Relaxed structures from a DFT study of a neutral Be atom on In's site in clean InSb(110)

They can include metastable forms and reference structures, such as a clean host or a free molecule. Learned potentials proposed many of the starting structures, and made any amorphous part.

A slab (BeH12In53Sb54, net moment 1 μB), relaxed in r2SCAN+rVV10 with the first 24 atoms held:
120
Lattice="13.8336 0 0 0 13.0424 0 0 0 32.5" pbc="T T F"
H 0 1.01 6
H 4.611 1.01 6
H 9.222 1.01 6
H 2.306 3.898 6.024
H 6.917 3.898 6.024
H 11.528 3.898 6.024
H 0 7.532 6
H 4.611 7.532 6
H 9.222 7.532 6
H 2.306 10.419 6.024
H 6.917 10.419 6.024
H 11.528 10.419 6.024
In 0 0 7.429
In 4.611 0 7.429
In 9.222 0 7.429
Sb 2.306 4.891 7.429
Sb 6.917 4.891 7.429
Sb 11.528 4.891 7.429
In 0 6.521 7.429
In 4.611 6.521 7.429
In 9.222 6.521 7.429
Sb 2.306 11.412 7.429
Sb 6.917 11.412 7.429
Sb 11.528 11.412 7.429
In 2.306 3.152 9.667
In 6.916 3.151 9.666
In 11.528 3.152 9.669
In 2.306 9.673 9.669
In 6.916 9.673 9.669
In 11.528 9.674 9.668
Sb 0 1.522 9.77
Sb 4.611 1.521 9.769
Sb 9.222 1.522 9.77
Sb 0 8.044 9.769
Sb 4.611 8.042 9.773
Sb 9.223 8.044 9.769
Sb 2.306 4.772 11.991
Sb 6.917 4.773 11.99
Sb 11.528 4.769 11.997
Sb 2.306 11.291 11.997
Sb 6.917 11.291 11.997
Sb 11.528 11.294 11.994
In -0.001 6.399 12.055
In 4.611 6.402 12.064
In 9.223 6.4 12.055
In 0.001 12.922 12.057
In 4.612 12.92 12.056
In 9.222 12.922 12.058
Sb 0.001 1.521 14.342
Sb 4.611 1.523 14.336
Sb 9.22 1.522 14.342
In 2.305 3.156 14.312
In 6.916 3.156 14.311
In 11.528 3.152 14.32
Sb 9.224 8.042 14.338
Sb 13.831 8.041 14.339
In 2.304 9.672 14.319
In 6.917 9.673 14.32
In 11.528 9.675 14.313
Sb 4.611 8.042 14.352
Sb 2.306 4.783 16.622
Sb 6.917 4.784 16.622
Sb 11.528 4.767 16.641
In 9.228 6.41 16.639
In 13.828 6.41 16.64
Sb 2.306 11.294 16.635
Sb 6.916 11.295 16.636
Sb 11.528 11.296 16.631
In 0 12.926 16.64
In 4.611 12.926 16.63
In 9.222 12.926 16.64
In 4.611 6.417 16.662
Sb 0.008 1.525 18.927
Sb 4.611 1.528 18.911
Sb 9.215 1.524 18.928
In 2.308 3.167 18.946
In 6.915 3.166 18.944
Sb 9.225 8.062 18.921
Sb 13.83 8.062 18.922
In 11.528 3.154 18.976
Sb 4.611 8.053 18.957
In 2.307 9.689 18.974
In 6.914 9.689 18.974
In 11.528 9.702 18.975
Sb 6.91 4.78 21.248
In 0.006 6.423 21.216
In 9.215 6.422 21.214
In 4.611 12.936 21.207
In 0.031 12.959 21.244
In 9.191 12.959 21.246
Sb 2.31 4.78 21.252
Sb 11.527 4.782 21.282
In 4.61 6.436 21.276
Sb 2.318 11.275 21.309
Sb 6.904 11.275 21.31
Sb 11.528 11.344 21.279
Sb 0.034 1.604 23.527
Sb 4.609 1.56 23.494
Sb 9.185 1.604 23.529
Sb 9.228 8.119 23.482
Sb 13.829 8.114 23.488
In 11.531 9.76 23.649
In 11.527 3.204 23.665
In 2.349 3.265 23.679
In 6.869 3.265 23.676
Sb 4.61 7.922 23.671
In 2.367 9.657 23.682
In 6.852 9.657 23.684
Be 4.599 6.019 25.179
In 0.047 5.954 25.29
In 9.192 5.958 25.282
In 0.01 12.467 25.288
In 4.607 12.454 25.291
In 9.205 12.466 25.289
Sb 6.658 4.922 25.934
Sb 2.566 4.895 25.957
Sb 11.531 4.615 26.133
Sb 2.305 11.093 26.141
Sb 6.911 11.093 26.142
Sb 11.525 11.12 26.138

A slab (BeH12In53Sb54, net moment 0.1 μB), relaxed in r2SCAN+rVV10 with the first 24 atoms held:
120
Lattice="13.8336 0 0 0 13.0424 0 0 0 32.5" pbc="T T F"
H 0 1.01 6
H 4.611 1.01 6
H 9.222 1.01 6
H 2.306 3.898 6.024
H 6.917 3.898 6.024
H 11.528 3.898 6.024
H 0 7.532 6
H 4.611 7.532 6
H 9.222 7.532 6
H 2.306 10.419 6.024
H 6.917 10.419 6.024
H 11.528 10.419 6.024
In 0 0 7.429
In 4.611 0 7.429
In 9.222 0 7.429
Sb 2.306 4.891 7.429
Sb 6.917 4.891 7.429
Sb 11.528 4.891 7.429
In 0 6.521 7.429
In 4.611 6.521 7.429
In 9.222 6.521 7.429
Sb 2.306 11.412 7.429
Sb 6.917 11.412 7.429
Sb 11.528 11.412 7.429
In 2.306 3.156 9.673
In 6.917 3.154 9.669
In 11.528 3.154 9.669
In 2.306 9.674 9.669
In 6.916 9.674 9.67
In 11.529 9.674 9.67
Sb 0 1.524 9.768
Sb 4.611 1.524 9.768
Sb 9.222 1.522 9.769
Sb 0 8.042 9.771
Sb 4.611 8.042 9.771
Sb 9.222 8.044 9.77
Sb 2.306 4.769 12.006
Sb 6.918 4.771 11.997
Sb 11.527 4.771 11.997
Sb 2.306 11.295 11.994
Sb 6.915 11.293 11.996
Sb 11.529 11.293 11.996
In 0 6.4 12.059
In 4.611 6.4 12.059
In 9.222 6.403 12.058
In 0 12.926 12.056
In 4.611 12.926 12.056
In 9.222 12.922 12.056
Sb -0.001 1.527 14.338
Sb 4.612 1.527 14.338
Sb 9.222 1.516 14.342
In 2.306 3.16 14.339
In 6.921 3.158 14.323
In 11.524 3.158 14.324
Sb 0.001 8.045 14.34
Sb 4.61 8.045 14.34
Sb 9.222 8.047 14.34
In 2.306 9.68 14.318
In 6.916 9.679 14.322
In 11.529 9.679 14.322
Sb 6.92 4.785 16.634
Sb 11.525 4.786 16.634
In 0.003 6.413 16.642
In 4.608 6.413 16.642
Sb 2.305 11.302 16.63
Sb 6.909 11.293 16.642
Sb 11.535 11.293 16.642
In 0 12.938 16.639
In 4.611 12.938 16.639
In 9.222 12.922 16.644
Sb 2.306 4.777 16.659
In 9.222 6.426 16.65
Sb 0.012 1.549 18.911
Sb 4.6 1.548 18.911
Sb 9.222 1.546 18.91
Sb 0.016 8.034 18.942
Sb 4.595 8.034 18.942
Sb 9.222 8.086 18.929
In 2.306 3.212 19.034
In 6.91 3.177 18.972
In 11.535 3.177 18.972
In 2.305 9.692 18.964
In 6.89 9.693 18.989
In 11.554 9.693 18.989
In 0.068 6.38 21.237
In 4.544 6.379 21.236
In 9.222 6.449 21.224
In 9.222 12.945 21.202
Sb 6.912 4.805 21.275
Sb 11.533 4.807 21.274
Sb 2.305 11.324 21.259
Sb 6.887 11.337 21.283
Sb 11.557 11.338 21.283
In 0.021 13.017 21.255
In 4.59 13.017 21.255
Sb 2.306 4.641 21.461
Sb 9.223 1.62 23.447
Sb 0.25 1.771 23.435
Sb 4.362 1.769 23.435
Be 2.306 3.217 23.533
Sb 0.011 8.09 23.504
Sb 4.599 8.089 23.504
Sb 9.223 8.131 23.511
In 6.834 3.178 23.633
In 11.611 3.179 23.632
In 2.305 9.756 23.654
In 6.892 9.755 23.669
In 11.552 9.757 23.668
In 0.047 5.85 25.205
In 4.566 5.85 25.204
In 9.219 12.519 25.241
In 0.051 12.631 25.182
In 4.56 12.63 25.183
In 9.221 5.934 25.26
Sb 2.307 4.321 25.754
Sb 6.912 4.581 26.101
Sb 11.531 4.583 26.1
Sb 2.305 11.205 26.086
Sb 6.857 11.249 26.079
Sb 11.585 11.254 26.076

A slab (BeH12In53Sb54), relaxed in r2SCAN+rVV10 with the first 24 atoms held:
120
Lattice="13.8336 0 0 0 13.0424 0 0 0 32.5" pbc="T T F"
H 0 1.01 6
H 4.611 1.01 6
H 9.222 1.01 6
H 2.306 3.898 6.024
H 6.917 3.898 6.024
H 11.528 3.898 6.024
H 0 7.532 6
H 4.611 7.532 6
H 9.222 7.532 6
H 2.306 10.419 6.024
H 6.917 10.419 6.024
H 11.528 10.419 6.024
In 0 0 7.429
In 4.611 0 7.429
In 9.222 0 7.429
Sb 2.306 4.891 7.429
Sb 6.917 4.891 7.429
Sb 11.528 4.891 7.429
In 0 6.521 7.429
In 4.611 6.521 7.429
In 9.222 6.521 7.429
Sb 2.306 11.412 7.429
Sb 6.917 11.412 7.429
Sb 11.528 11.412 7.429
In 2.306 3.157 9.671
In 6.917 3.157 9.671
In 11.528 3.154 9.67
In 2.308 9.671 9.668
In 6.915 9.671 9.667
In 11.528 9.674 9.669
Sb 0.001 1.524 9.769
Sb 4.611 1.525 9.767
Sb 9.221 1.524 9.769
Sb -0.001 8.042 9.77
Sb 4.611 8.037 9.778
Sb 9.223 8.042 9.77
Sb 2.305 4.776 11.996
Sb 6.918 4.776 11.996
Sb 11.529 4.763 12.002
Sb 2.308 11.292 11.991
Sb 6.916 11.292 11.991
Sb 11.529 11.296 11.992
In 4.613 6.407 12.082
In 9.229 6.404 12.061
In 13.83 6.404 12.061
In 0.004 12.923 12.056
In 4.613 12.924 12.052
In 9.222 12.923 12.056
Sb 0.01 1.513 14.344
Sb 4.612 1.524 14.332
Sb 9.215 1.514 14.344
In 11.53 3.141 14.326
In 2.307 3.159 14.318
In 6.918 3.16 14.319
Sb 9.226 8.056 14.337
Sb 13.832 8.055 14.337
In 2.311 9.682 14.318
In 6.914 9.683 14.318
In 11.53 9.697 14.328
Sb 4.612 8.045 14.372
Sb 2.32 4.789 16.621
Sb 6.907 4.789 16.622
Sb 11.53 4.786 16.622
In 0.011 6.413 16.633
In 9.218 6.415 16.633
Sb 11.529 11.334 16.638
In 4.614 12.932 16.631
In 4.615 6.45 16.71
Sb 2.325 11.272 16.652
Sb 6.901 11.273 16.652
In 0.034 12.937 16.661
In 9.194 12.938 16.66
Sb 0.04 1.592 18.913
Sb 4.615 1.563 18.892
Sb 9.19 1.591 18.914
Sb 0.011 8.068 18.907
Sb 9.218 8.068 18.908
In 11.532 9.692 18.948
In 11.532 3.178 18.958
In 2.345 3.254 19.011
In 6.887 3.253 19.011
In 2.387 9.618 18.968
In 6.845 9.618 18.969
Sb 4.615 7.879 19.132
Sb 2.556 4.995 21.223
Sb 6.676 4.993 21.225
In 0.078 6.398 21.182
In 9.156 6.397 21.183
Be 4.619 6.45 21.167
Sb 2.313 11.309 21.232
Sb 6.92 11.308 21.234
Sb 11.533 11.334 21.245
In 0.017 12.97 21.182
In 4.618 12.961 21.178
In 9.217 12.969 21.184
Sb 11.533 4.812 21.255
Sb 4.618 7.955 23.145
Sb 0.051 1.632 23.443
Sb 9.185 1.633 23.444
Sb 0.013 8.109 23.445
Sb 9.224 8.109 23.446
Sb 4.617 1.608 23.451
In 2.349 3.325 23.535
In 6.888 3.325 23.537
In 11.536 3.219 23.629
In 2.391 9.665 23.569
In 6.847 9.664 23.572
In 11.537 9.744 23.617
In 4.622 6.013 25.157
In 0.044 12.484 25.197
In 4.62 12.477 25.213
In 9.191 12.483 25.197
In 0.009 5.97 25.252
In 9.233 5.97 25.251
Sb 2.333 11.077 26.036
Sb 6.903 11.075 26.04
Sb 2.34 4.632 26.065
Sb 6.902 4.632 26.067
Sb 11.538 4.605 26.108
Sb 11.534 11.181 26.063

A slab (BeH12In53Sb54), relaxed in r2SCAN+rVV10 with the first 24 atoms held:
120
Lattice="13.8336 0 0 0 13.0424 0 0 0 32.5" pbc="T T F"
H 0 1.01 6
H 4.611 1.01 6
H 9.222 1.01 6
H 2.306 3.898 6.024
H 6.917 3.898 6.024
H 11.528 3.898 6.024
H 0 7.532 6
H 4.611 7.532 6
H 9.222 7.532 6
H 2.306 10.419 6.024
H 6.917 10.419 6.024
H 11.528 10.419 6.024
In 0 0 7.429
In 4.611 0 7.429
In 9.222 0 7.429
Sb 2.306 4.891 7.429
Sb 6.917 4.891 7.429
Sb 11.528 4.891 7.429
In 0 6.521 7.429
In 4.611 6.521 7.429
In 9.222 6.521 7.429
Sb 2.306 11.412 7.429
Sb 6.917 11.412 7.429
Sb 11.528 11.412 7.429
In 2.306 3.163 9.687
In 6.921 3.155 9.671
In 11.525 3.155 9.671
In 2.306 9.674 9.667
In 6.915 9.674 9.668
In 11.531 9.674 9.669
Sb 0 1.526 9.768
Sb 4.611 1.526 9.768
Sb 9.223 1.515 9.773
Sb 0.002 8.042 9.769
Sb 4.61 8.042 9.769
Sb 9.222 8.047 9.766
Sb 2.306 4.765 12.032
Sb 6.92 4.781 11.991
Sb 11.526 4.781 11.991
Sb 2.307 11.293 11.989
Sb 6.908 11.285 11.998
Sb 11.538 11.284 11.999
In 0.007 6.403 12.057
In 4.607 6.403 12.058
In 9.224 6.419 12.063
In 0.004 12.928 12.055
In 4.611 12.929 12.056
In 9.224 12.908 12.06
Sb 0.013 1.53 14.329
Sb 4.601 1.531 14.33
Sb 9.224 1.529 14.324
In 6.911 3.156 14.309
In 11.538 3.156 14.309
Sb 9.223 8.078 14.338
In 2.307 9.679 14.313
In 6.887 9.683 14.337
In 11.561 9.683 14.337
In 2.307 3.191 14.4
Sb 0.019 8.017 14.356
Sb 4.594 8.018 14.356
Sb 6.911 4.786 16.614
Sb 11.539 4.786 16.614
In 0.078 6.339 16.637
In 4.54 6.338 16.636
In 9.226 6.407 16.608
Sb 2.308 11.326 16.607
Sb 6.884 11.352 16.623
Sb 11.566 11.352 16.623
In 9.226 12.938 16.625
In 0.036 13.017 16.687
In 4.582 13.017 16.687
Sb 2.308 4.608 16.849
Sb 9.226 1.577 18.879
Sb 0.253 1.736 18.876
Sb 4.366 1.736 18.877
In 6.84 3.135 18.923
In 11.614 3.136 18.924
Be 2.311 3.18 18.911
Sb 0.006 8.055 18.871
Sb 4.611 8.054 18.871
Sb 9.226 8.074 18.875
In 2.31 9.697 18.924
In 6.911 9.696 18.917
In 11.542 9.697 18.917
Sb 2.31 4.613 20.953
In 0.079 6.355 21.122
In 4.543 6.356 21.123
In 0.033 13.037 21.086
In 4.59 13.037 21.087
Sb 6.912 4.788 21.22
Sb 11.541 4.788 21.22
In 9.227 6.419 21.153
Sb 2.31 11.342 21.219
Sb 6.888 11.362 21.192
Sb 11.566 11.362 21.193
In 9.228 12.963 21.154
Sb 0.014 1.587 23.432
Sb 4.609 1.587 23.432
Sb 0.03 8.079 23.383
Sb 4.596 8.08 23.383
Sb 9.23 8.139 23.404
Sb 9.229 1.577 23.455
In 2.312 3.265 23.462
In 6.891 9.749 23.549
In 11.571 9.749 23.549
In 6.92 3.222 23.606
In 11.539 3.223 23.607
In 2.313 9.751 23.586
In 0.009 5.965 25.21
In 4.621 5.965 25.21
In 9.231 5.999 25.212
In 9.227 12.445 25.222
In 0.014 12.48 25.22
In 4.608 12.48 25.219
Sb 2.314 4.57 25.989
Sb 6.934 4.628 26.075
Sb 11.527 4.628 26.077
Sb 2.311 11.108 26.079
Sb 6.905 11.09 26.053
Sb 11.55 11.091 26.052

A slab (BeH12In53Sb54), relaxed in r2SCAN+rVV10 with the first 24 atoms held:
120
Lattice="13.8336 0 0 0 13.0424 0 0 0 32.5" pbc="T T F"
H 0 1.01 6
H 4.611 1.01 6
H 9.222 1.01 6
H 2.306 3.898 6.024
H 6.917 3.898 6.024
H 11.528 3.898 6.024
H 0 7.532 6
H 4.611 7.532 6
H 9.222 7.532 6
H 2.306 10.419 6.024
H 6.917 10.419 6.024
H 11.528 10.419 6.024
In 0 0 7.429
In 4.611 0 7.429
In 9.222 0 7.429
Sb 2.306 4.891 7.429
Sb 6.917 4.891 7.429
Sb 11.528 4.891 7.429
In 0 6.521 7.429
In 4.611 6.521 7.429
In 9.222 6.521 7.429
Sb 2.306 11.412 7.429
Sb 6.917 11.412 7.429
Sb 11.528 11.412 7.429
In 2.307 3.201 9.726
In 6.909 3.151 9.664
In 11.538 3.151 9.664
In 2.307 9.671 9.662
In 6.89 9.679 9.678
In 11.557 9.678 9.678
Sb 0.015 1.532 9.757
Sb 4.597 1.532 9.757
Sb 9.223 1.53 9.759
Sb 0.018 8.016 9.786
Sb 4.595 8.016 9.786
Sb 9.223 8.07 9.762
Sb 6.909 4.783 11.977
Sb 11.538 4.783 11.976
In 9.224 6.401 12.026
Sb 2.307 11.318 11.967
Sb 6.88 11.343 11.98
Sb 11.568 11.343 11.98
In 9.225 12.922 12.038
In 0.079 6.33 12.053
In 4.536 6.331 12.053
In 0.037 13.007 12.096
In 4.579 13.007 12.096
Sb 2.307 4.593 12.203
Sb 9.225 1.562 14.289
Sb 0.251 1.724 14.286
Sb 4.366 1.724 14.286
In 6.841 3.122 14.27
In 11.612 3.122 14.27
Be 2.311 3.171 14.268
Sb 0.007 8.044 14.289
Sb 4.609 8.044 14.289
Sb 9.225 8.07 14.29
In 2.309 9.687 14.274
In 6.908 9.689 14.268
In 11.545 9.689 14.268
Sb 2.309 4.616 16.311
In 0.08 6.345 16.54
In 4.541 6.344 16.54
Sb 6.886 11.359 16.548
Sb 11.567 11.359 16.548
In 0.036 13.024 16.495
In 4.585 13.025 16.495
Sb 6.912 4.793 16.56
Sb 11.54 4.793 16.56
In 9.228 6.414 16.568
Sb 2.309 11.336 16.57
In 9.227 12.946 16.562
Sb 0.017 1.558 18.836
Sb 4.607 1.557 18.836
Sb 9.228 1.555 18.847
In 2.313 3.219 18.777
Sb 0.024 8.041 18.805
Sb 4.598 8.04 18.806
Sb 9.228 8.099 18.828
In 6.892 9.704 18.85
In 11.565 9.704 18.85
In 6.917 3.185 18.884
In 11.542 3.186 18.884
In 2.312 9.702 18.88
Sb 2.312 4.796 21.139
In 0.012 6.448 21.123
In 4.614 6.448 21.124
In 9.229 6.462 21.122
In 9.23 12.945 21.121
In 0.008 12.963 21.12
In 4.619 12.963 21.121
Sb 6.926 4.809 21.2
Sb 11.531 4.81 21.2
Sb 2.313 11.315 21.203
Sb 6.915 11.305 21.187
Sb 11.543 11.305 21.187
Sb 0.005 1.588 23.411
Sb 4.621 1.589 23.411
Sb 9.23 1.577 23.413
Sb 0.011 8.108 23.422
Sb 4.617 8.108 23.423
Sb 9.231 8.113 23.428
In 2.313 3.234 23.528
In 6.93 3.231 23.576
In 11.531 3.232 23.577
In 2.314 9.757 23.59
In 6.922 9.754 23.582
In 11.541 9.754 23.581
In 0.007 5.958 25.213
In 4.622 5.958 25.213
In 9.232 5.965 25.222
In 0.009 12.496 25.22
In 4.615 12.496 25.219
In 9.229 12.485 25.222
Sb 2.314 4.581 26.032
Sb 6.927 4.597 26.069
Sb 11.536 4.596 26.07
Sb 2.312 11.132 26.077
Sb 6.919 11.126 26.069
Sb 11.539 11.125 26.069
